MACE-MPA-0 (machine-learned potential) gives HfTaNbC3 (P3m1, no. 156) (-1% [0001] uniaxial strain) an average volume per atom of 11.6 Å3/atom.